Calculated properties

compound; space group; system; method; remark; result
Zn5S3SeTe; No. 44; (001) plane strained biaxially by -1.5%, remaining dimensions unchanged; WC; -; "energy relative to the unstrained structure 5.072 meV per atom; average in-plane stress (tensile positive) -2.672 GPa"
AlPO4; No. 82; biaxial ε_∥ = +1%, (001) plane; PET-MAD-S 1.6 (machine-learned potential); -; "energy relative to the unstrained structure 0.451 meV per atom; average in-plane stress (tensile positive) 0.450 GPa"
Mg3CoF8; No. 65; biaxial ε_∥ = -1%, (100) plane; MACE-MPA-0 (machine-learned potential); -; "energy relative to the unstrained structure 1.704 meV per atom; average in-plane stress (tensile positive) -2.387 GPa"
MoSSe; P3m1; +1% biaxial strain in the (0001) plane, other dimensions held; GFN1-xTB (tight binding); doubtful: it relaxed to a cell whose proportions differ from the given one's by over 8%; "energy relative to the unstrained structure 2.021 meV per atom; average in-plane stress (tensile positive) 1.649 GPa"
Li2PNbS6; No. 146; -1% [1-100] uniaxial strain; PBE+D3(BJ); -; "energy relative to the unstrained structure 0.410 meV per atom; axial stress under uniaxial loading (tensile positive) -0.568 GPa"
2H-AuAlO2; No. 194; (0001) plane strained biaxially by +1%, remaining dimensions unchanged; SevenNet-0 (machine-learned potential); -; "energy relative to the unstrained structure 2.489 meV per atom; average in-plane stress (tensile positive) 3.408 GPa"
WMoSe4; -; sheet, +0.75% uniaxial strain in its plane, at right angles to a shortest lattice vector; GFN1-xTB (tight binding); -; "energy relative to the unstrained structure 0.488 meV per atom; uniaxial stress (tension positive) 0.647 N/m"
TaNbAsP; No. 44; biaxial ε_∥ = -1.2%, (010) plane; PET-OMAD-S (machine-learned potential); -; "energy relative to the unstrained structure 3.687 meV per atom; average in-plane stress (tensile positive) -2.994 GPa"
ZrSiC2; P63mc; +0.75% biaxial strain in the (0001) plane; PET-OMAD-S (machine-learned potential); -; "energy relative to the unstrained structure 1.351 meV per atom; average in-plane stress (tensile positive) 2.172 GPa"
alpha-Bi2SeO5; -; biaxial ε_∥ = +1.6%, (001) plane; PET-OMAD-S+D3(BJ) (machine-learned potential); -; "energy relative to the unstrained structure 2.215 meV per atom; average in-plane stress (tensile positive) 1.395 GPa"
CuInSSe; No. 24; biaxial ε_∥ = -1.5%, (001) plane; MACE-MPA-0 (machine-learned potential); -; "energy relative to the unstrained structure 1.910 meV per atom; average in-plane stress (tensile positive) -0.867 GPa"
HgZnAl6; No. 123; (110) plane strained biaxially by +2.4%, remaining dimensions unchanged; GGA-PBEsol; doubtful; energy relative to the unstrained structure 10.15 meV per atom
HfO2; Pca21; +1% uniaxial strain along [100]; PET-OMAD-S (machine-learned potential); -; "energy relative to the unstrained structure 1.065 meV per atom; axial stress under uniaxial loading (tensile positive) 3.119 GPa"
SnGe2Si2; Cm; -3% biaxial strain in the (100) plane; MACE-MPA-0 (machine-learned potential); -; "energy relative to the unstrained structure 17.42 meV per atom; average in-plane stress (tensile positive) -3.925 GPa"
Cu2O; No. 224; +3% axial strain along [111] at fixed cross-section; GGA-PBEsol; -; "energy relative to the unstrained structure 4.321 meV per atom; axial stress under uniaxial loading (tensile positive) 3.905 GPa"
In2GaAlO6; No. 8; +1.6% axial strain along [010] at fixed cross-section; GGA-PBE; -; "energy relative to the unstrained structure 1.915 meV per atom; axial stress under uniaxial loading (tensile positive) 3.504 GPa"
Cr4AlSnC2; No. 187; biaxial ε_∥ = -2.4%, (0001) plane; PET-OMat-S (machine-learned potential); -; "energy relative to the unstrained structure 11.45 meV per atom; average in-plane stress (tensile positive) -6.631 GPa"
HfMoN2; P-6m2; -4.5% biaxial strain in the (0001) plane, other dimensions held; PET-OMAD-S (machine-learned potential); -; "energy relative to the unstrained structure 106.9 meV per atom; average in-plane stress (tensile positive) -35.21 GPa"
zinc-blende InAs; No. 216; +4.5% shear deformation between [001] and [110]; GGA-PBEsol; -; "energy relative to the unstrained structure 6.100 meV per atom; shear stress τ 1.573 GPa"
Cu2GaAlO4; P-3m1; -3% biaxial strain in the (0001) plane; MACE-MPA-0+D3(BJ) (machine-learned potential); -; "energy relative to the unstrained structure 19.62 meV per atom; average in-plane stress (tensile positive) -10.72 GPa"
Zr3S4; Cmmm; +3% biaxial strain in the (100) plane; DFT-LDA; doubtful; energy relative to the unstrained structure 18.76 meV per atom
GeSb2Te4; -; two-dimensional (2D) nanosheet, biaxial in-plane strain ε = +1.5%; GGA-PBEsol; -; "energy relative to the unstrained structure 3.291 meV per atom; mean in-plane stress (σ_xx + σ_yy)/2 (negative in compression) 1.629 N/m"
SiC; No. 156; +1.12% shear deformation between [0001] and [1-100]; DFT-LDA; -; "energy relative to the unstrained structure 0.649 meV per atom; shear stress τ 1.835 GPa"
VO2(B); No. 12; biaxial ε_∥ = +1.6%, (001) plane; PET-OMat-S (machine-learned potential); -; "energy relative to the unstrained structure 1.537 meV per atom; average in-plane stress (tensile positive) 1.765 GPa"